Relaxed structures from a DFT study of these cases:
- N on O's site with added H near the interface of amorphous Al2O3 on amorphous InGaZnO4
- N on O's site near the interface of amorphous Al2O3 on amorphous InGaZnO4

They can include metastable forms and reference structures, such as a clean host or a free molecule. Learned potentials proposed many of the starting structures, and made any amorphous part.

A periodic cell (Al52Ga20HIn20NO157Zn20, charge +4), relaxed in r2SCAN:
271
Lattice="11 0 0 0 11 0 0 0 25.6374" pbc="T T T"
O 7.617 9.534 0.269
O 0.359 9.957 0.265
Ga 8.296 3.875 0.446
O 5.603 7.186 0.42
In 2.625 3.984 0.56
Zn 3.687 0.56 0.719
Zn 7.053 0.334 0.752
Ga 5.721 5.37 1.103
In 3.574 7.539 1.137
In 9.466 9.156 1.109
O 6.033 3.321 1.215
O 8.93 5.457 1.185
O 1.422 7.76 1.182
In 10.961 6.198 1.27
O 3.879 5.411 1.405
O 9.155 2.74 1.642
O 3.393 9.835 1.614
O 3.221 2.24 1.667
Zn 0.049 2.936 1.699
O 0.503 1.022 1.787
Zn 1.517 9.689 1.891
O 0.971 4.525 2.225
O 5.835 0.366 2.342
O 8.82 10.713 2.444
Ga 5.824 2.193 2.611
O 9.677 7.636 2.604
O 6.397 5.669 2.882
Ga 10.402 0.374 3.104
Zn 8.454 5.936 3.057
O 4.337 7.737 3.119
Ga 2.884 2.076 3.455
Zn 8.871 2.951 3.54
O 0.423 9.798 3.526
In 4.308 9.925 3.514
O 1.039 6.766 3.759
O 7.194 2.139 3.851
O 4.623 2.767 3.925
Zn 4.994 4.778 3.992
Ga 1.365 4.92 4.019
Ga 10.758 8.071 4.049
In 7.39 10.986 4.147
O 2.968 0.418 4.183
O 9.37 4.615 4.3
Zn 2.869 7.181 4.267
O 1.671 3.05 4.381
In 6.04 7.38 4.378
O 10.13 1.536 4.501
O 6.056 9.443 4.481
O 3.221 5.263 4.642
O 7.954 6.951 5.03
Zn 1.645 10.281 5.04
O 2.966 8.882 5.142
Ga 5.693 2.485 5.541
O 8.78 10.103 5.468
O 6.168 4.287 5.574
Zn 0.13 2.996 5.658
O 6.529 0.936 5.95
O 0.849 4.927 5.925
O 10.688 8.22 5.863
In 8.273 5.03 5.991
O 5.107 6.858 6.227
In 2.787 4.108 6.44
In 9.758 0.607 6.468
In 8.656 8.307 6.637
O 4.126 2.418 6.668
Zn 0.27 6.54 6.741
O 0.814 10.808 6.719
O 9.697 2.695 7.035
In 3.821 8.284 6.958
Zn 2.695 0.943 7.12
O 1.489 2.572 7.197
Zn 5.658 5.382 7.41
O 9.4 6.344 7.383
O 4.124 10.394 7.35
O 1.719 7.655 7.605
In 6.272 10.847 7.662
O 7.006 8.864 7.839
Ga 0.724 9.253 7.757
O 7.407 4.52 7.853
O 8.361 0.471 8.084
O 3.975 4.586 8.181
In 8.027 2.596 8.476
Ga 4.324 2.66 8.629
O 10.04 9.06 8.575
O 6.021 1.888 8.692
In 0.196 3.067 8.771
Zn 8.627 5.591 9.022
O 3.234 1.121 9.121
O 4.152 8.264 9.053
Ga 3.782 10.163 9.247
O 1.846 9.734 9.264
O 10.862 1.173 9.559
O 9.402 3.865 9.636
O 5.88 6.021 9.555
Zn 2.093 7.673 9.601
In 6.246 8.147 9.653
O 5.581 10.367 9.942
In 9.298 10.911 9.873
Zn 1.539 0.483 10.054
O 1.579 3.896 10.075
Ga 4.283 5.217 10.123
Ga 9.901 7.955 10.147
O 8.232 7.12 10.238
O 4.336 3.36 10.432
O 0.343 6.905 10.372
Zn 6.101 1.298 10.579
O 8.058 1.52 10.56
O 2.952 6.398 10.769
Ga 2.716 2.955 11.281
Zn 6.859 5.722 11.335
O 9.738 9.446 11.266
In 9.07 2.969 11.607
In 1.039 5.317 11.6
O 3.28 9.28 11.597
O 2.081 1.294 11.7
O 5.843 8.218 11.893
O 5.034 5.692 12.039
Ga 4.12 7.367 11.962
Zn 4.91 10.292 12.072
O 5.181 1.222 12.217
O 10.862 3.496 12.338
O 8.02 4.637 12.314
H 8.329 7.822 12.347
O 2.577 4.128 12.684
O 10.241 0.476 13.043
Ga 0.995 1.113 13.131
Ga 2.203 9.105 13.097
O 8.348 8.242 13.224
Ga 9.941 9.56 13.159
Zn 4.225 4.631 13.488
O 0.464 8.426 13.489
O 7.829 2.232 13.569
O 0.411 5.663 13.632
O 3.272 7.632 13.577
Ga 5.978 1.876 13.704
Ga 6.543 8.421 13.679
O 5.839 10.097 13.856
Al 7.678 4.085 13.968
O 1.824 10.678 13.978
O 5.842 3.71 14.06
Al 0.114 3.967 14.06
O 0.872 2.364 14.431
Al 0.56 7.041 14.697
In 9.405 1.45 14.849
O 9.467 3.691 14.868
O 7.479 5.566 14.973
O 9.483 9.825 14.994
O 5.734 7.644 15.208
O 5.15 1.27 15.308
O 4.158 5.697 15.337
Al 3.715 7.541 15.379
O 3.531 9.453 15.4
Al 5.038 10.476 15.365
N 8.349 10.685 15.461
O 2.014 6.811 15.67
Al 2.028 10.369 15.739
Al 5.861 5.562 15.836
O 3.092 3.388 15.855
O 10.259 7.142 15.861
O 0.73 4.266 16.06
Al 2.515 5.091 16.114
Al 8.636 6.388 16.112
Al 1.485 2.475 16.157
O 2.316 0.941 16.402
Al 4.61 2.649 16.382
O 8.199 8.074 16.448
O 0.648 9.535 16.481
Al 9.831 8.921 16.552
O 10.633 1.909 16.652
Al 10.073 3.659 16.694
O 5.777 3.968 16.739
Al 6.525 8.168 16.88
O 5.632 9.785 16.885
O 8.607 10.578 16.891
O 8.838 4.896 17.152
O 7.806 2.333 17.271
O 6.606 6.297 17.314
O 4.009 7.643 17.365
Al 7.301 3.947 17.632
O 2.584 5.217 17.902
O 2.853 10.154 17.911
Al 7.912 0.812 18.04
O 4.363 1.876 17.963
Al 4.314 9.267 17.979
O 1.63 2.571 18.148
Al 1.156 9.523 18.208
Al 2.696 1 18.251
O 10.319 3.469 18.547
Al 2.88 6.843 18.488
O 10.252 9.009 18.544
Al 10.888 1.759 18.673
Al 1.266 4.276 18.736
O 1.464 7.859 18.682
O 6.699 8.311 18.667
O 0.902 0.192 18.897
O 0.151 5.656 18.904
O 9.351 0.794 19.046
Al 7.19 6.616 19.035
O 6.477 0.314 19.098
O 8.947 6.705 19.204
O 7.449 4.539 19.315
Al 9.476 4.949 19.26
Al 10.732 7.329 19.26
Al 5.151 1.477 19.481
O 4.636 9.333 19.747
Al 9.578 10.193 19.732
Al 6.455 9.579 19.82
O 3.597 0.747 20.046
O 3.601 6.687 20.116
O 1.92 4.231 20.436
O 6.1 6.297 20.403
O 0.499 1.931 20.509
O 8.089 9.794 20.456
O 6.085 2.586 20.592
Al 0.92 0.217 20.793
Al 6.238 4.549 20.815
O 1.898 9.687 20.776
O 9.794 4.731 20.996
O 0.048 7.455 21.011
Al 3.597 10.134 21.015
Al 2.993 5.428 21.158
Al 4.99 7.48 21.181
O 10.411 10.403 21.219
O 6.215 8.79 21.539
Al 1.3 3.01 21.575
O 4.451 4.494 21.65
Al 0.066 5.805 21.845
Al 1.573 8.16 21.802
O 3.565 8.467 22.034
Al 6.895 1.903 22.052
Al 7.666 9.605 22.144
O 1.843 6.315 22.18
O 7.237 4.817 22.344
O 8.517 2.451 22.442
Al 8.983 4.324 22.526
O 3.989 0.014 22.646
O 1.098 0.43 22.58
O 2.716 2.496 22.579
O 6.882 0.181 22.658
O 0.43 4.018 22.716
Al 4.194 3.357 22.981
O 5.116 6.715 23.03
Al 10.648 10.286 22.997
O 9.79 6.006 23.121
O 9.065 9.178 23.138
O 5.718 2.489 23.212
Al 2.569 0.867 23.319
O 0.752 8.839 23.322
Al 6.559 5.852 23.644
Al 4.159 8.088 23.66
Al 5.409 10.948 23.71
Al 9.297 7.519 23.842
Al 8.976 1.931 24.096
O 7.565 7.236 24.168
O 5.425 9.245 24.237
O 10.145 0.626 24.289
O 9.422 3.702 24.405
Al 0.214 4.029 24.442
O 4.127 3.566 24.73
O 2.866 8.055 24.792
O 2.284 0.551 24.985
Al 5.807 2.75 25.074
O 6.651 4.711 25.055
Al 1.073 8.403 25.071
O 5.29 0.893 25.213
O 7.596 2.003 25.207
Al 6.602 8.323 25.211
O 1.07 5.267 25.292
O 10.28 7.703 25.304
O 0.74 2.644 25.401
Al 0.599 0.791 25.574

A periodic cell (Al52Ga20HIn20NO157Zn20, charge +5, net moment 1 μB), relaxed in r2SCAN:
271
Lattice="11 0 0 0 11 0 0 0 25.6374" pbc="T T T"
Ga 8.228 3.76 0.131
O 0.311 9.9 0.23
O 7.598 9.447 0.265
O 5.603 7.118 0.392
In 2.612 3.936 0.47
Zn 3.57 0.524 0.691
Zn 6.905 0.168 0.757
O 5.925 3.258 1.149
O 8.989 5.229 1.117
Ga 5.692 5.293 1.051
In 3.584 7.504 1.107
O 1.429 7.726 1.144
In 9.457 9.097 1.059
In 0.027 6.142 1.226
O 3.849 5.363 1.348
O 3.105 2.2 1.638
Zn 0.119 2.883 1.638
O 9.168 3.022 1.606
O 3.367 9.804 1.608
O 0.329 0.975 1.7
Zn 1.492 9.649 1.837
O 0.969 4.481 2.208
O 5.795 0.31 2.387
O 8.775 10.643 2.418
O 9.669 7.514 2.519
Ga 5.839 2.154 2.568
O 6.411 5.62 2.811
Zn 8.429 5.88 3
Ga 10.356 0.289 3.09
O 4.347 7.706 3.09
Ga 2.889 2.045 3.444
O 0.399 9.734 3.472
In 4.28 9.902 3.508
Zn 8.907 2.925 3.56
O 7.246 2.087 3.748
O 1.065 6.721 3.7
O 4.638 2.722 3.886
Zn 5.006 4.747 3.934
Ga 1.387 4.883 3.993
Ga 10.749 7.986 3.972
In 7.36 10.944 4.122
O 2.931 0.391 4.186
O 9.379 4.618 4.245
Zn 2.881 7.148 4.247
O 10.145 1.513 4.445
O 1.686 3.026 4.371
In 6.031 7.362 4.353
O 6.011 9.425 4.529
O 3.245 5.23 4.609
O 7.95 6.947 4.965
Zn 1.606 10.213 5.012
O 2.963 8.85 5.12
O 8.795 10.088 5.41
Ga 5.694 2.48 5.519
O 6.189 4.271 5.503
Zn 0.184 2.96 5.652
O 10.693 8.174 5.773
O 6.579 0.959 5.925
O 0.883 4.911 5.914
In 8.268 5.036 5.927
O 5.109 6.831 6.206
In 9.774 0.579 6.415
In 2.825 4.108 6.431
In 8.684 8.295 6.576
O 4.157 2.408 6.651
Zn 0.296 6.54 6.698
O 0.823 10.781 6.705
In 3.852 8.288 6.932
O 9.747 2.654 6.997
Zn 2.752 0.917 7.086
O 1.544 2.544 7.181
O 9.409 6.329 7.308
Zn 5.673 5.387 7.405
O 4.148 10.386 7.352
O 1.744 7.656 7.583
In 6.291 10.838 7.624
O 7.415 4.487 7.783
O 7.038 8.857 7.78
Ga 0.773 9.256 7.784
O 8.384 0.463 8.039
O 4.012 4.56 8.181
In 8.055 2.582 8.414
O 10.065 9.034 8.517
Ga 4.358 2.651 8.62
O 6.055 1.873 8.679
In 0.246 3.056 8.729
Zn 8.615 5.581 8.928
O 4.195 8.252 9.029
O 3.281 1.108 9.118
O 1.886 9.723 9.284
Ga 3.833 10.143 9.278
O 9.448 3.887 9.539
O 5.935 6.023 9.519
O 10.877 1.201 9.607
Zn 2.169 7.631 9.572
In 6.305 8.141 9.602
In 9.314 10.908 9.809
O 5.667 10.343 9.915
Zn 1.571 0.497 10.003
O 1.625 3.872 10.056
Ga 4.385 5.201 10.148
Ga 9.924 7.906 10.081
O 8.264 7.069 10.158
O 0.401 6.903 10.329
O 4.394 3.337 10.437
O 8.117 1.548 10.543
Zn 6.15 1.324 10.57
O 3.044 6.393 10.784
O 9.733 9.416 11.155
Ga 2.759 2.939 11.266
Zn 7.011 5.847 11.378
In 9.155 3.055 11.483
In 1.128 5.322 11.554
O 3.449 9.288 11.555
O 2.12 1.272 11.674
O 5.153 5.693 12.027
Ga 4.258 7.365 11.97
O 6.007 8.229 11.959
Zn 5.129 10.23 12.067
O 5.3 1.16 12.239
O 10.906 3.521 12.325
O 8.032 4.568 12.325
O 2.649 4.108 12.676
Ga 2.341 9.133 13.033
Ga 9.976 9.393 12.987
Ga 1.122 1.021 13.141
O 10.376 0.234 13.211
Zn 4.329 4.577 13.448
O 0.593 8.457 13.391
O 0.484 5.697 13.551
O 3.372 7.66 13.555
O 7.918 2.105 13.746
Ga 6.797 8.475 13.723
O 8.594 8.48 13.708
Ga 6.055 1.798 13.756
O 6.018 10.136 13.945
O 5.923 3.638 14.027
Al 7.736 4.04 13.995
O 2.029 10.671 13.985
Al 0.162 4.026 14.053
O 0.821 2.317 14.379
Al 0.675 7.079 14.578
In 9.664 1.522 14.719
O 9.492 3.779 14.818
O 7.501 5.58 14.972
O 4.199 5.715 15.278
O 5.852 7.661 15.277
O 5.195 1.268 15.379
Al 3.772 7.543 15.358
O 3.624 9.427 15.408
Al 5.075 10.476 15.363
O 2.064 6.84 15.621
O 10.338 7.225 15.705
O 3.116 3.401 15.816
Al 5.878 5.675 15.822
Al 2.134 10.361 15.772
O 0.75 4.275 15.941
O 9.235 10.475 15.879
Al 8.733 6.475 15.962
Al 1.486 2.52 16.125
Al 2.529 5.104 16.06
O 2.291 0.974 16.363
Al 4.623 2.691 16.423
O 0.67 9.534 16.402
N 8.188 10.963 16.369
O 8.309 8.139 16.534
O 10.612 1.935 16.585
Al 10.009 8.784 16.59
Al 9.912 3.656 16.694
O 5.79 4.037 16.727
O 5.651 9.812 16.926
Al 6.606 8.184 16.968
O 8.137 2.804 17.106
O 8.977 5.153 17.136
O 6.66 6.307 17.389
O 4.033 7.61 17.359
Al 7.325 4.341 17.571
H 6.158 0.031 17.738
Al 8.051 1.271 17.848
O 2.562 5.232 17.846
O 2.844 10.151 17.78
O 4.314 1.893 17.981
Al 4.28 9.23 17.966
O 1.605 2.607 18.086
Al 2.671 1.038 18.224
Al 1.17 9.55 18.18
O 6.534 0.62 18.457
O 10.345 3.517 18.511
Al 2.875 6.832 18.488
O 10.242 9.054 18.473
O 1.462 7.888 18.642
Al 10.95 1.812 18.663
Al 1.251 4.309 18.707
O 6.758 8.434 18.749
O 0.911 0.209 18.814
O 9.377 0.819 18.84
O 0.173 5.704 18.916
Al 7.258 6.73 19.146
O 7.566 4.651 19.301
Al 9.501 5.011 19.269
O 9 6.804 19.337
Al 10.765 7.363 19.326
Al 5.074 1.474 19.568
O 4.604 9.366 19.69
Al 9.507 10.252 19.664
O 3.37 0.805 19.986
Al 6.364 9.702 20.013
O 3.585 6.667 20.11
O 6.035 2.761 20.433
O 1.942 4.206 20.386
O 6.08 6.294 20.386
O 0.479 1.91 20.457
O 8.034 10.033 20.498
Al 0.982 0.193 20.723
O 1.962 9.671 20.743
O 5.796 0.326 20.819
Al 6.243 4.542 20.77
O 9.824 4.681 20.984
O 0.109 7.431 21.049
Al 3.662 10.233 21.005
O 10.453 10.355 21.087
Al 2.997 5.395 21.162
Al 4.997 7.441 21.227
Al 1.325 2.971 21.516
O 6.288 8.708 21.575
O 4.447 4.486 21.678
Al 6.697 1.627 21.772
Al 1.653 8.137 21.788
Al 0.097 5.746 21.881
O 3.608 8.45 22.012
O 8.318 2.321 22.221
O 1.879 6.284 22.2
Al 7.706 9.59 22.197
O 7.222 4.798 22.302
Al 8.907 4.159 22.414
O 1.061 0.408 22.521
O 2.711 2.416 22.519
O 0.509 3.987 22.669
O 3.934 10.941 22.728
Al 4.196 3.253 22.905
Al 10.662 10.209 22.887
O 7.152 0.11 23.049
O 5.119 6.701 23.037
O 9.149 9.046 23.037
O 5.63 2.216 23.121
O 9.817 5.901 23.142
Al 2.516 0.815 23.309
O 0.81 8.829 23.292
Al 6.561 5.822 23.596
Al 4.159 8.09 23.651
Al 5.431 10.951 23.712
Al 8.677 1.603 23.827
Al 9.318 7.427 23.8
O 10.041 0.506 24.169
O 9.339 3.519 24.182
O 7.583 7.183 24.154
O 5.416 9.223 24.248
Al 0.12 3.938 24.353
O 4.127 3.472 24.66
O 2.867 8.019 24.779
O 2.183 0.508 24.968
Al 5.729 2.611 25.037
O 6.65 4.67 25.002
Al 1.076 8.372 25.028
O 7.546 1.976 25.188
O 1.017 5.149 25.246
Al 6.587 8.258 25.17
O 5.247 0.811 25.277
O 0.632 2.569 25.333
O 10.287 7.624 25.277
Al 0.465 0.734 25.478

A periodic cell (Al52Ga20HIn20NO157Zn20, charge +5, net moment 1 μB), relaxed in r2SCAN:
271
Lattice="11 0 0 0 11 0 0 0 25.6374" pbc="T T T"
O 7.609 9.534 0.263
O 0.346 9.958 0.263
Ga 8.288 3.873 0.443
O 5.583 7.185 0.403
In 2.618 3.985 0.568
Zn 3.676 0.556 0.717
Zn 7.062 0.336 0.764
Ga 5.714 5.373 1.096
In 3.561 7.539 1.143
In 9.456 9.154 1.104
O 6.029 3.323 1.21
O 8.926 5.456 1.173
O 1.411 7.761 1.184
In 10.954 6.197 1.266
O 3.874 5.41 1.418
O 9.147 2.737 1.638
O 3.379 9.841 1.623
O 3.222 2.236 1.67
Zn 0.041 2.938 1.699
O 0.499 1.023 1.784
Zn 1.502 9.691 1.891
O 0.965 4.526 2.224
O 5.828 0.366 2.347
O 8.8 10.723 2.428
Ga 5.798 2.195 2.6
O 9.668 7.638 2.598
O 6.393 5.683 2.87
Zn 8.446 5.941 3.041
Ga 10.383 0.38 3.091
O 4.327 7.745 3.122
Ga 2.875 2.077 3.457
Zn 8.853 2.959 3.532
O 0.405 9.806 3.522
In 4.289 9.932 3.523
O 7.17 2.154 3.845
O 1.028 6.77 3.764
O 4.611 2.778 3.922
Zn 4.978 4.791 3.965
Ga 1.356 4.926 4.019
Ga 10.746 8.076 4.044
In 7.371 10.994 4.135
O 2.961 0.431 4.214
O 9.367 4.621 4.287
Zn 2.857 7.189 4.27
O 1.667 3.058 4.381
In 6.034 7.393 4.369
O 10.117 1.543 4.487
O 6.034 9.459 4.504
O 3.214 5.272 4.641
O 7.95 6.966 5.013
Zn 1.622 10.285 5.039
O 2.948 8.889 5.147
O 8.769 10.102 5.443
Ga 5.713 2.501 5.517
Zn 0.13 2.995 5.646
O 6.165 4.311 5.553
O 0.846 4.927 5.933
O 10.689 8.232 5.862
O 6.569 0.969 5.961
In 8.268 5.051 5.97
O 5.109 6.873 6.224
In 9.748 0.604 6.439
In 2.792 4.106 6.427
In 8.651 8.314 6.615
O 4.15 2.431 6.663
Zn 0.271 6.55 6.73
O 0.801 10.817 6.725
O 9.716 2.683 7.034
In 3.821 8.294 6.953
Zn 2.727 0.948 7.089
O 1.507 2.562 7.185
O 4.139 10.403 7.346
Zn 5.652 5.375 7.368
O 9.393 6.362 7.369
O 1.719 7.663 7.609
In 6.284 10.854 7.649
O 7.402 4.525 7.832
O 7.018 8.876 7.836
Ga 0.729 9.261 7.755
O 8.377 0.478 8.079
O 3.984 4.59 8.18
In 8.029 2.603 8.447
Ga 4.338 2.664 8.622
O 10.05 9.08 8.586
O 6.032 1.887 8.7
In 0.21 3.07 8.742
Zn 8.609 5.613 8.995
O 3.246 1.13 9.117
O 4.157 8.273 9.053
Ga 3.796 10.177 9.241
O 1.859 9.75 9.266
O 9.415 3.896 9.591
O 5.892 6.028 9.561
Zn 2.108 7.688 9.599
In 6.254 8.151 9.639
O 10.854 1.236 9.669
O 5.594 10.363 9.95
In 9.31 10.922 9.859
Zn 1.546 0.504 10.03
O 1.589 3.896 10.063
Ga 4.289 5.22 10.096
Ga 9.905 7.961 10.137
O 8.238 7.125 10.241
O 4.351 3.365 10.435
O 0.36 6.936 10.389
Zn 6.114 1.307 10.581
O 8.07 1.535 10.565
O 2.965 6.395 10.764
Ga 2.724 2.955 11.266
Zn 6.865 5.708 11.317
O 9.733 9.452 11.266
In 9.113 3.011 11.528
In 1.067 5.327 11.573
O 3.312 9.269 11.62
O 2.115 1.284 11.698
O 5.855 8.24 11.925
Ga 4.126 7.366 11.967
O 5.051 5.707 12.052
Zn 4.985 10.257 12.07
O 5.228 1.179 12.239
O 10.875 3.505 12.333
O 8.015 4.61 12.299
H 8.395 7.814 12.414
O 2.574 4.112 12.689
O 10.28 0.425 13.109
Ga 1.049 1.094 13.13
Ga 2.228 9.108 13.108
Ga 9.959 9.546 13.138
O 8.393 8.259 13.279
Zn 4.236 4.611 13.463
O 0.466 8.449 13.525
O 7.851 2.21 13.646
O 0.442 5.682 13.603
O 3.262 7.613 13.585
Ga 5.996 1.851 13.728
Ga 6.553 8.39 13.692
O 5.952 10.099 13.928
O 5.848 3.688 14.041
Al 0.143 3.998 14.041
Al 7.678 4.076 13.955
O 1.855 10.673 14
O 0.836 2.35 14.424
Al 0.586 7.033 14.686
In 9.518 1.56 14.773
O 9.489 3.754 14.854
O 7.465 5.565 14.952
O 9.429 9.834 15.107
O 5.744 7.617 15.222
O 5.145 1.257 15.326
O 4.15 5.687 15.329
Al 3.715 7.525 15.382
O 3.55 9.437 15.395
Al 5.044 10.466 15.377
N 8.533 10.764 15.564
O 2.014 6.81 15.69
O 3.086 3.375 15.848
Al 5.851 5.563 15.824
O 10.259 7.1 15.838
Al 2.049 10.349 15.766
O 0.74 4.268 16.044
Al 2.524 5.084 16.115
Al 8.612 6.364 16.102
Al 1.482 2.478 16.154
O 2.289 0.937 16.403
Al 4.605 2.645 16.388
O 8.215 8.065 16.47
O 0.649 9.5 16.482
O 10.602 1.921 16.625
Al 9.909 8.775 16.59
Al 10.079 3.688 16.696
O 5.758 3.976 16.731
Al 6.524 8.14 16.9
O 5.644 9.768 16.891
O 8.462 10.602 16.88
O 8.83 4.899 17.146
O 7.766 2.36 17.289
O 6.626 6.277 17.313
O 4.019 7.632 17.37
Al 7.279 3.98 17.634
O 2.595 5.206 17.904
O 2.846 10.142 17.875
O 4.342 1.877 17.968
Al 4.314 9.261 17.978
Al 7.849 0.876 18.101
O 1.605 2.57 18.137
Al 2.679 0.997 18.25
Al 1.166 9.509 18.226
O 10.289 3.455 18.542
Al 2.889 6.832 18.495
O 10.243 8.985 18.526
Al 10.877 1.76 18.685
Al 1.281 4.273 18.746
O 1.459 7.838 18.674
O 6.7 8.298 18.678
O 0.894 0.186 18.88
O 0.147 5.634 18.892
O 9.342 0.768 19.006
O 6.445 0.32 19.119
Al 7.195 6.602 19.057
O 8.953 6.695 19.214
O 7.447 4.546 19.323
Al 9.47 4.933 19.277
Al 10.737 7.301 19.279
Al 5.112 1.484 19.5
O 4.624 9.348 19.738
Al 9.566 10.175 19.724
Al 6.437 9.568 19.831
O 3.554 0.744 20.039
O 3.595 6.681 20.126
O 1.921 4.219 20.439
O 6.09 6.289 20.409
O 0.489 1.924 20.5
O 8.075 9.8 20.452
O 6.07 2.585 20.593
O 1.888 9.667 20.747
Al 0.92 0.208 20.784
Al 6.224 4.543 20.829
O 9.795 4.72 21.006
O 0.051 7.437 21.017
Al 3.583 10.124 21.019
Al 2.987 5.42 21.17
Al 4.985 7.46 21.209
O 10.409 10.394 21.2
O 6.206 8.781 21.534
Al 1.292 2.998 21.579
O 4.445 4.49 21.657
Al 1.572 8.151 21.809
Al 0.066 5.791 21.869
O 3.555 8.467 22.037
Al 6.882 1.9 22.057
Al 7.655 9.602 22.146
O 1.841 6.308 22.191
O 7.228 4.816 22.348
O 8.505 2.446 22.437
Al 8.97 4.32 22.535
O 3.985 0.013 22.637
O 1.1 0.42 22.562
O 2.71 2.489 22.577
O 6.87 0.176 22.652
O 0.436 4.017 22.719
Al 4.183 3.355 22.991
O 5.104 6.714 23.028
Al 10.642 10.282 22.988
O 9.778 6.002 23.125
O 9.062 9.174 23.125
O 5.705 2.483 23.214
Al 2.563 0.862 23.316
O 0.748 8.839 23.316
Al 6.551 5.853 23.649
Al 4.148 8.089 23.67
Al 5.4 10.95 23.712
Al 9.287 7.518 23.842
Al 8.969 1.925 24.091
O 7.553 7.242 24.161
O 5.416 9.245 24.231
O 10.144 0.624 24.273
O 9.417 3.696 24.397
Al 0.209 4.024 24.445
O 4.119 3.566 24.736
O 2.854 8.056 24.796
O 2.275 0.544 24.979
Al 5.798 2.743 25.077
O 6.646 4.713 25.054
Al 1.063 8.405 25.072
O 5.28 0.891 25.216
O 7.59 1.998 25.203
Al 6.591 8.325 25.21
O 1.065 5.264 25.291
O 10.274 7.704 25.298
O 0.734 2.64 25.401
Al 0.592 0.789 25.572
